{"formula": "oxygen vacancy near the a-Al₂O₃/β-Ga₂O₃(2̄01) interface", "case": "at a depth of 6.0 Å inside the β-Ga₂O₃, measured from interface 1", "xc": "TASK", "remark": "one site in one model; the same calculation in HSE06 missed its lab check", "(+2/0) charge transition level above the VBM of β-Ga₂O₃ [eV]": 2.47}